First-principles data

PtNiGeSi (space group P21/m), (010) surface, 5.4 Å film / DFT-PBE / mean distance to the nearest neighbour 2.328 Å / distance between the film's outermost nuclei 3.709 Å / shortest distance between two atoms 2.239 Å
MgCdSe₂ (magnesium cadmium selenide) (space group P3m1, No. 156), I at the Se position (ISe) (next to 3 Cd and 1 Mg), substitution level 1/18 / DFT-r2SCAN / computed widest gap near the Fermi level 1.898 eV / computed gap between filled and empty levels 0.000 eV
CoNiB2 (space group Amm2) / DFT-PBE / lattice constant a 2.989 Å / lattice constant b 2.922 Å / lattice constant c 7.270 Å / density 7.283 g/cm³ / mean distance to the nearest neighbour 1.944 Å / shortest distance between two atoms 1.806 Å
LiRh₂Si₂ (lithium rhodium silicide) (space group P4/mbm, No. 127) / DFT-PBEsol / density of states within about 0.4 eV of the Fermi level 0.255 states/eV per atom
intermetallic Al₃Co (space group Pm3̄m, No. 221), (111) slab, t_film = 10.8 Å / DFT (LDA) / density of states within about 0.2 eV of the Fermi level 0.468 states/eV per atom
Sc₂TaNbO₈ (scandium tantalum niobium oxide) (space group C222, No. 21) / MS2 (remark: doubtful: it includes the strain energy of another functional's geometry) / formation energy -3.28 eV per atom
PtNiSi₂ (platinum nickel silicide) (space group Pmc2₁, No. 26), (010) slab, t_film = 5.7 Å / DFT-r2SCAN / work function 4.77 eV
CuAu-type BiNa, (110) slab, t_film = 4.8 Å / DFT-PBEsol / surface energy 0.29 J/m²
WMoN₂ (tungsten molybdenum nitride) (space group P6₃/mmc, No. 194) / PET-OMat-S (machine-learned potential) / lowest optical phonon at the zone centre (negative if imaginary) 96.80 cm⁻¹
Mg₂ZnO₃ (magnesium zinc oxide) (space group C2/m, No. 12) / MACE-MPA-0 (machine-learned potential) / formation energy -2.37 eV per atom
BaClBr (space group P4/nmm, No. 129), (100) slab, t_film = 9.9 Å / DFT-PBE / ionization energy 6.75 eV
AlGa₂P₂Sb (space group Imm2, No. 44), neutral native P interstitial (Pᵢ), -2.25% biaxial strain in the (001) plane ({001} in the parent tetragonal cell), 30-atom supercell, referenced to the pure elements / r²SCAN+SOC (remark: doubtful: it includes the strain energy of another functional's geometry) / formation energy 2.93 eV
intermetallic Ni₅Al₃ (space group Cmmm, No. 65), -2% biaxial strain in the (001) plane, {110} in the parent tetragonal cell / revTPSS / density of states within about 0.4 eV of the Fermi level 0.455 states/eV per atom
TiCoSi (titanium cobalt silicide) (space group Pnma, No. 62), (001) slab, t_film = 3.4 Å / DFT-PBE / density of states within about 0.2 eV of the Fermi level 1.177 states/eV per atom
In₂GaAlP₄ (indium gallium aluminum phosphide) (space group P3m1, No. 156), Hg at the Al position (HgAl), substitution level 1/4 / DFT-PBE / lattice constant a 4.049 Å / lattice constant c 13.45 Å / mean distance from the doped site to its 4 nearest neighbours 2.556 Å / change in volume per atom 1.170 %
KLaHf₂O₆ (potassium lanthanum hafnium oxide) (space group I4̄2m, No. 121) / DFT-PBEsol / formation energy -3.29 eV per atom
lithium disilicate (Li₂Si₂O₅) (space group Ccc2, No. 37), Cd at the Li position (CdLi), x_Cd = 25% / DFT-PBE / computed widest gap near the Fermi level 2.813 eV / computed gap between filled and empty levels 0.000 eV
intermetallic TaW (space group Cmme, No. 67), (110) slab, t_film = 5.2 Å / DFT-r2SCAN / mean distance to the nearest neighbour 2.585 Å / distance between the film's outermost nuclei 3.708 Å / shortest distance between two atoms 2.488 Å
intermetallic PdAg₂, (001)-oriented slab, ≈9-Å-thick layer, film plane {110} in the underlying cubic frame, outermost Ag exchanged for Cu / RPBE / work function 4.28 eV
GeBi₂Te₄ (space group R3̄m, No. 166), ultrathin sheet, 2-layer / PW91 / computed band gap 0.65 eV; vs observed: bulk GeBi2Te4 (R-3m): band gap 0.2 eV (0 K)
Si₃Ge₂C₃ (space group Fmm2, No. 42) / DFT (LDA) / energy of mixing from Si3Ge and GeC3 in the P-4m2 structure -108.7 meV/atom
GaAl3Sb4 (space group R3m), (11-20) surface, 6.5 Å film / DFT-HSE06 (remark: doubtful: the step to a band edge, which was taken from another method's bands, may not hold here) / ionization energy 5.21 eV
orthorhombic calcium chloride (space group Pnnm, No. 58), (001) slab, t_film = 4.1 Å / optB88-vdW / ionization energy 8.01 eV
W₂Se₃S (space group Cm, No. 8), ultrathin sheet, 1-layer slab / DFT-r2SCAN / electron affinity 3.70 eV
MnFeP2S6 (space group C2), sheet, 1 layer / r²SCAN+rVV10 / density of states within about 0.2 eV of the Fermi level 0.414 states/eV per atom / spin polarisation near the Fermi level -89.16 % / largest spin moment on one atom 4.335 μB
intermetallic NiPt (space group R3̄m, No. 166), (101̄0) slab, t_film = 6.2 Å / DFT (LDA) (remark: doubtful) / magnetic moment 0.44 μB per atom
Ge₄H, ultrathin sheet, F substitution at the outermost H sites / DFT-PBEsol (remark: doubtful: the gap is so narrow that the bands may be crossed or inverted) / computed band gap 0.02 eV
gallium(III) nitride (GaN), (101̄0)-oriented slab, ~14 Å thick, outermost Ga replaced by Al / HSE06@PBE / computed smallest direct gap 3.098 eV
NaCl-type lithium bromide, neutral Li vacancy (VLi), 54-atom supercell, Br-rich conditions / DFT-r2SCAN / formation energy 0.84 eV
Cs₄PdNiSb₄ (cesium palladium nickel antimonide) (space group C2/m, No. 12), (010) slab, t_film = 15.1 Å / DFT-PBEsol (remark: doubtful: the cells may differ in a second way, such as a distortion that only some of them made, so their differences needn't come from the stated change) / surface energy 0.18 J/m²
Mg₂Cd₂S₃Te (space group Pm, No. 6) / AM05 (remark: doubtful: it includes the strain energy of another functional's geometry) / formation energy -0.82 eV per atom
Zn₃Cd₂Se₂Te₃ (space group R3m, No. 160) / DFT-PBE / formation energy -0.51 eV per atom